First-principles data

adsorbate-free InAs(110), reaction SiH3(NiPr2) → SiH3* + NiPr2* (dissociative adsorption), periodic surface cell, 1.57 nm²
functional: RPBE//r2SCAN+rVV10
remark: r2SCAN+rVV10 missed its lab check on barriers; a lower path may exist
barrier height referenced to the adsorbed state: 1.30 eV
transition-state energy relative to the separated reactants: 2.06 eV
reverse activation energy: 0.86 eV
overall kinetic barrier (largest cumulative energy climb between any state and a later one): 2.06 eV

TMS-functionalized amorphous SiO2 with 2.1 O-TMS groups/nm² and 2.1 OH groups/nm², etch step (*O)3Si(OH) + HF(g) + NH3(g) → (*O)2SiF(OH) + *OH + NH3(g) (HF breaking the Si-O back bond, with NH3 as the proton's relay), scission of the 1.61 Å bond at the Si with starting Si-O bonds of 1.60, 1.61, 1.62 and 1.65 Å, in-plane cell area 1.45 nm²
functional: HSE06-D3(BJ)//r2SCAN+rVV10
remark: r2SCAN+rVV10 missed its lab check on barriers; a lower path may exist; a proton is already shared or passed in the adsorbed state; one patch of a glass that a learned potential made; one site of one small amorphous model
E_act (adsorbed reactants → TS): 1.68 eV

second intermediate of Si–Si bond scission in Si(OH)3–SiF3 (Si cluster model) by aqueous F⁻, 3 further explicit waters, etchant at 1 mol/L, associative path; at this point: with the bond broken and a new group on the center
functional: B3LYP-D4/C-PCM
d(Si–Si) for the bond to the leaving group: 4.927 Å
d(Si–F) of the new bond: 1.610 Å
angle of the new bond relative to the bond to the leaving group: 145 deg

gas-phase abstraction Si(CH3)3(N(CH3)2) + CF3 → Si(CH2)(CH3)2(N(CH3)2) + CHF3
functional: r2SCAN-D4//ωB97X-D3(BJ)
remark: the same calculation in ωB97M-V missed its lab check on activation energies
enthalpy of the doublet transition state relative to the separated reactants at 298 K: 14.8 kJ mol⁻¹

surface-fluorinated monoclinic ZrO2(-111) (F coverage: 18.0 atoms/nm²), ligand transfer F* + BBr3 → Br* + BFBr2, which hands Br to a top Zr atom (originally bonded to 5 F and 3 O), 1.33 nm^2 surface supercell
functional: rev-vdW-DF2//r2SCAN+rVV10
remark: r2SCAN+rVV10 missed its lab check on barriers; a higher saddle may lie on the way; includes a rearrangement after desorption; the starting site has a lower form; the surface is metastable, as it has a lower form
E_a,overall (largest rise from any state to a later one, incl. desorption): 0.51 eV

amorphous In-Zn oxide (In:Zn = 1:2), Zn atom (neighbours O at 1.95, 1.95 and 2.01 Å; H at 1.60 Å; nearest metal Zn at 2.67 Å; 1.6 Å from the defect) at an O vacancy holding one H (charge -1; as H on metal; the missing O was bonded to 4 Zn; nearest metals Zn at 1.7 Å, Zn at 1.7 Å, Zn at 1.9 Å, Zn at 2.3 Å and Zn at 3.2 Å)
functional: r²SCAN
remark: not checked against measurements; a learned potential made the glass; it may ionize in a larger cell; metals trap two of the electrons, and in HSE06 such forms are almost never as stable as charge +1; without the cell's charged background, about 0.2 eV higher per unit of positive charge; with the core hole its sign may differ
Zn 1s binding energy shift in the initial-state approximation, relative to the Zn mean in the pristine film: 0.75 eV
initial-state Zn 1s core-level shift (CLS) from the same atom's binding energy in the pristine structure: 0.41 eV

amorphous Ga-Zn oxide (Ga:Zn = 1:1), O atom (bonded to 1 Ga and 2 Zn at 1.81 to 1.96 Å), defect-free, quenched sample 5
functional: LAK on r2SCAN geometries
remark: such values missed their lab check; a learned potential made the glass
¹⁷O C_Q: 3.89 MHz

amorphous oxide with a metal composition of In:Ga:Zn = 2:2:1, hydroxyl's O at interstitial H (charge +1)
functional: r2SCAN with half a core hole
remark: such values missed their lab check; a learned potential made the glass; some sites include a lasting rearrangement of the glass
33-site average of the O K-shell photoabsorption threshold E_th (0.25 Mb crossing, 1 eV smearing, calibrated to the experimental ZnO peak position): 533.63 eV
photon energy at which the O K-edge absorption cross-section rises to 0.25 Mb (lowest of 33 sites, 1 eV broadening, calibrated on the experimental ZnO peak): 532.42 eV
highest site-resolved O K-edge NEXAFS onset (33 sites, threshold of 0.25 Mb, spectra broadened by 1 eV and calibrated to the experimental peak of ZnO): 535.08 eV
1σ spread in the O K-edge onset energy across 33 sites: 0.61 eV
site-averaged O K-edge XANES onset energy (3 sites with 2 Ga nearest neighbors, 0.25 Mb cross-section criterion, 1 eV broadening, energy scale aligned with the measured ZnO peak): 534.53 eV

hydrolytic cleavage of the silicon–oxygen bond of the SiO2 model compound SiF3-OSi(OH)3 by H2O in an aqueous medium, +2 explicit H2O, pure H2O, associative
functional: ωB97M-V/C-PCM//B3LYP-D4
remark: this method missed its lab check
Gibbs energy of the third reaction intermediate (adduct) minus the summed Gibbs energies of the individual reactants at 25 °C: 27.9 kJ mol⁻¹
TS4 Gibbs energy ΔG referenced to the separate reactants at 25 °C (Si–O bond rupture): 35.8 kJ mol⁻¹
product-complex free energy at 25 °C, referenced to the free reactants: 22.8 kJ mol⁻¹

amorphous In-Ga-Zn oxide (In:Ga:Zn = 10:1:1), Ga atom (bonded to 5 O; 2.96 Å from the defect) at an O vacancy holding two H (charge 0; as two H on metals; the missing O was bonded to 2 Ga and 1 Zn; nearest metals Ga at 1.6 Å, Ga at 2.1 Å, Zn at 2.1 Å, Ga at 3.2 Å and In at 3.5 Å)
functional: HSE06 on r2SCAN geometries
remark: such values missed their lab check; a learned potential made the glass; includes a lasting rearrangement of the glass
⁷¹Ga quadrupole coupling C_Q (eQV_zz/h): 25.8 MHz

gaseous B(AsH3), name: (arsine)boron
functional: G0W0@ωB97X-D3(BJ)//ωB97X-D3(BJ)
remark: not checked against measurements
binding energy of occupied level 7, counted from the highest, with levels of like energy grouped: 14.7 eV
binding energy of occupied level 8, counted from the highest, with levels of like energy grouped: 21.7 eV

β-gallia (space group C2/m), iron–magnesium complex (Fe_Ga–Mg_Ga), charge -1, spin 5/2, on the Ga site with 6 O at a mean 2.00 Å and the Ga site with 6 O at a mean 2.00 Å, about C1 symmetry, nucleus: Ga with 4 O at 1.81 to 1.87 Å, 3.26 Å from the atom with the most spin
functional: r2SCAN on HSE06 geometries
remark: the isotropic part lacks core polarization; in a test radical the isotropic part was over 25% off the all-electron value
isotropic hf interaction constant a of ⁶⁹Ga: 12.1 MHz
b(⁶⁹Ga) (axial hf term, A∥ = a + 2b): 1.09 MHz

polar orthorhombic (Pca21) Hf0.5Zr0.5O2 with Sr on 3.12% of the cation sites and compensating vacancies on 1.56% of the O sites, Zr16Hf15SrO63 SQS (one configuration), (111) film strained biaxially by -1%, collective polarization reversal with role reversal of polar and spacer layers
functional: HSE06 on r2SCAN+rVV10 geometries
calculated band-gap energy (at the transition state): 5.4 eV

gas-phase dissociative electron attachment e⁻ + Si(iBu)F3 → Si(iBu)F2 + F⁻
functional: CCSD(T)//ωB97X-D3(BJ)
remark: not checked against measurements
0 K thermochemical threshold energy: 3.78 eV

3C-silicon carbide, cobalt dopant on a carbon site, charge state +2, 1 unpaired electron, off-center Co, resembling a vacancy-interstitial pair, phonon-carrier scattering neglected, defect concentration 1×10²⁰ cm⁻³
functional: PBEsol (partly with r2SCAN force constants) + T-matrix and Boltzmann transport
remark: the same calculation in r2SCAN missed its lab check on dopants that give free carriers; leaves out scattering by the defect's spin or reorientation; from a small supercell, whose images affect the defect strongly; the force constants are rough; sensitive to a small gap between the defect's levels
avg. phonon-defect scattering rate (ΔM only, f = 2 THz): 0.24 ns⁻¹
avg. phonon-defect scattering rate (ΔM only, f = 3 THz): 1.5 ns⁻¹
avg. phonon-defect scattering rate (ΔM only, f = 4 THz): 6.9 ns⁻¹
avg. phonon-defect scattering rate (ΔM only, f = 6 THz): 100 ns⁻¹
avg. phonon-defect scattering rate (ΔM only, f = 8 THz): 95 ns⁻¹
avg. phonon-defect scattering rate (ΔM only, f = 12 THz): 52 ns⁻¹

a free-standing (111) film of 6 cation layers cut from monoclinic (P21/c) Hf0.5Zr0.5O2, Hf and Zr in alternate planes, bare, doped with 2 N for O and 1 O vacancy per 49 Å² cell, dopants in the outermost cation layer
functional: r2SCAN+rVV10
remark: not checked against measurements
⟨CN⟩(N–cation): 4
mean N–ligand bond length: 2.135 Å
average net Bader charge per N atom: -1.69 e
d_min(N–N): 3.71 Å
distance from the O vacancy to the nearest N atom: 2.29 Å
mean Δ(bond vector) far from dopants: 0.01 Å